Computed values

compound; system; functional; remark; result
fluorinated monoclinic HfO2(-111) surface at a F coverage of 18.3 nm⁻²; ligand transfer F* + SnCl4 → Cl* + SnFCl3, which hands Cl to a top Hf atom (originally bonded to 5 F and 3 O), 1.31 nm² cell; RPBE//r2SCAN+rVV10; "not checked against measurements; the starting site has a lower form; the surface is metastable, as it has a lower form"; "adsorption energy before reaction (negative if bound) 0.39 eV; ΔE_r from isolated reactants to desorbed products 0.86 eV; E(adsorbed products) − E(separated reactants) 1.23 eV; energy to desorb the gaseous product -0.37 eV"
(2×1)-reconstructed Ge(100) surface with each dimer atom capped by a single Br; etch step H(g) → H (on the site's neighbour Ge), with the surface's Ge-Ge parted (the first reaction of H• near the Ge-Ge back bond of (*Ge)2(*GeBr)GeBr), 1.28 nm² cell; rev-vdW-DF2//r2SCAN+rVV10; not checked against measurements; "reactant adsorption energy (negative if bound) -0.10 eV; reaction energy from separated reactants to product -1.22 eV"
otherwise H-terminated Si(110); reaction GeCl4(g) → GeCl3* + Cl* (dissociative adsorption) at two top atoms that face each other across a trough (bare Si and bare Si), 1.25 nm² cell; r2SCAN+rVV10; not checked against measurements; "adsorption energy before reaction (negative if bound) -0.35 eV; reaction energy relative to the separated reactants -2.94 eV"
LaF3(0001) surface; ligand transfer F* + SiHCl3 → Cl* + SiHFCl2, which hands Cl to a top La atom (originally bonded to 9 F), 1.33 nm² cell; HSE06-D3(BJ)//r2SCAN+rVV10; "not checked against measurements; other bonds change too"; "adsorption energy before reaction (negative if bound) -0.88 eV; ΔE_r from isolated reactants to desorbed products -0.68 eV; E(adsorbed products) − E(separated reactants) -1.23 eV; energy to desorb the gaseous product 0.55 eV"
α-cristobalite SiO2(101) with single silanols (one OH per surface Si) at 4.9 per nm²; "reaction O-WCl4* + ZnEt2 → O-WEtCl3* + ZnEtCl (ligand swap with a co-reactant; following O-H* + WCl5 → O-WCl4* + HCl; the grafted W is bonded to one O and one OH of the surface), 1.63 nm² cell"; RPBE//r2SCAN+rVV10; not checked against measurements; "adsorption energy before reaction (negative if bound) 0.46 eV; reaction energy after desorption of the gaseous product, relative to the separated reactants -0.97 eV; energy of reaction from isolated reactants to isolated products, at the best site identified -0.62 eV; reaction energy excluding product desorption (separated reactants to adsorbed products) -0.25 eV; desorption energy of the volatile product -0.73 eV"
fluorinated (110) surface of rutile SnO2 bearing 9.3 F atoms per nm²; ligand transfer F* + AlCl(CH3)2 → Cl* + AlF(CH3)2, which hands Cl to a top Sn atom (originally bonded to 5 O and 1 F), 1.29 nm² cell; r2SCAN+rVV10; "not checked against measurements; its electronic state is in doubt; sensitive to the slab's thickness"; adsorption energy before reaction (negative if bound) -1.46 eV
(2×1)-reconstructed Si0.5Ge0.5(100) surface with each dimer atom terminated by one hydrogen atom; etch step (*Ge)(*Si)(*SiH)GeH + H2O2(g) → (*Si)(*SiH)GeH(OH) + *Ge(OH) (H2O2 breaking the Ge-Ge back bond), at the Ge that starts bonded to H at 1.54, Si at 2.40, Si at 2.46 and Ge at 2.44 Å, whose 2.44 Å bond breaks, 1.22 nm² cell; RPBE//r2SCAN+rVV10; "not checked against measurements; one random arrangement of the alloy"; "reactant adsorption energy (negative if bound) 0.11 eV; reaction energy from separated reactants to product -2.03 eV"
bare GaP(110) surface; etch step SOCl2(g) → Cl (on 1 Ga) + SOCl (on 1 P) (SOCl2 breaking its S-Cl bond), 1.25 nm² cell; HSE06-D3(BJ)//r2SCAN+rVV10; not checked against measurements; "adsorption energy before reaction (negative if bound) -0.85 eV; reaction energy from the separated reactants to the product -1.93 eV"
β-Si3N4(0001) with 6.0 Si-H and 6.0 NH per nm²; etch step (*N)2(*NH)SiH + HCl(g) → (*N)2(*NH)SiCl + H2(g) (HCl replacing H), 1.50 nm² cell; HSE06-D3(BJ)//r2SCAN+rVV10 with a CCSD(T) cluster correction; not checked against measurements; "reactant adsorption energy (negative if bound) -0.25 eV; relative energy of the separated products (separated reactants = 0) -0.94 eV; final-state energy relative to the separated reactants (products still adsorbed) -1.02 eV; E_des of the gaseous product 0.08 eV"
clean (10-10)-oriented slab of wurtzite ZnO; ligand transfer O* + POCl3 → O-POCl2* + Cl*, which hands Cl to a top Zn atom (originally bonded to 3 O), 1.34 nm² cell; HSE06-D3(BJ)//r2SCAN+rVV10; not checked against measurements; "adsorption energy before reaction (negative if bound) -1.15 eV; reaction energy from the separated reactants to the product -3.67 eV"
InF3(01-12) surface; ligand transfer F* + B(CH3)3 → CH3* + BF(CH3)2, which hands CH3 to a top In atom (originally bonded to 6 F), 1.17 nm² cell; ωB97M-V//r2SCAN+rVV10; not checked against measurements; "adsorption energy before reaction (negative if bound) -0.33 eV; ΔE_r from isolated reactants to desorbed products 0.00 eV; E(adsorbed products) − E(separated reactants) -0.74 eV; energy to desorb the gaseous product 0.74 eV"
bare GaAs(110); reaction N2H4 → NHNH2* + H* (dissociative adsorption), 1.35 nm² cell; r2SCAN+rVV10; not checked against measurements; "adsorption energy before reaction (negative if bound) -1.46 eV; reaction energy relative to the separated reactants -0.56 eV"
HfF4(100) with one added HfF4 unit; ligand transfer F* + Sn(acac)2 → acac* + SnF(acac), which hands acac to the added Hf atom (originally bonded to 6 F), 1.52 nm² cell; rev-vdW-DF2//r2SCAN+rVV10; not checked against measurements; "adsorption energy before reaction (negative if bound) -1.43 eV; ΔE_r from isolated reactants to desorbed products -0.97 eV; E(adsorbed products) − E(separated reactants) -2.19 eV; energy to desorb the gaseous product 1.22 eV; overall reaction energy for the lowest-energy surface structure found, separated reactants to separated products -1.22 eV"
LiF(100) surface; ligand transfer F* + Hhfac → hfac* + HF, which hands hfac to a top Li atom (originally bonded to 5 F), 1.18 nm² cell; ωB97M-V//r2SCAN+rVV10; not checked against measurements; "adsorption energy before reaction (negative if bound) -0.75 eV; overall reaction energy for the lowest-energy surface structure found, separated reactants to separated products 0.61 eV"
clean InN(11-20); "reaction N2H4(g) → N2H3* + H* (dissociative adsorption; N2H3 goes to the In atom and H to the N atom) at two bonded surface atoms (bare In and bare N), 1.40 nm² cell"; rev-vdW-DF2//r2SCAN+rVV10; not checked against measurements; "adsorption energy before reaction (negative if bound) -1.85 eV; reaction energy relative to the separated reactants -1.11 eV; energy of reaction from isolated reactants to product, at the best site identified -1.96 eV"
GaSb(110) surface without adsorbates; "reaction Te(C2H5)2(g) → TeC2H5* + C2H5* (dissociative adsorption; TeC2H5 goes to the Sb atom and C2H5 to the Ga atom) at two bonded surface atoms (bare Ga and bare Sb), 1.58 nm² cell"; RPBE//r2SCAN+rVV10; not checked against measurements; "adsorption energy before reaction (negative if bound) -0.30 eV; reaction energy relative to the separated reactants 0.56 eV; energy of reaction from isolated reactants to product, at the best site identified -0.27 eV"